First-principles data

We ran a mean-field microkinetic model on rev-vdW-DF2 (worse than guessing on published processes) on thermal ALD of Mo on Mo(110) from MoOCl4, then chd (doses: 10 Pa for 2 s then 100 Pa for 10 s, with 5 s purges, chd: 1,3-cyclohexadiene) (remark: this model missed its lab check; saturation is unsure, as dense layers rebuild the surface; no growth of Mo, with solid MoO2 favoured; that may be false, as this functional puts deposition too far uphill) and found that its net Mo growth per cycle (200 °C) is 0.00 atoms/nm², its net Mo growth per cycle (300 °C) is 0.00 atoms/nm² and its net Mo growth per cycle (400 °C) is 0.00 atoms/nm².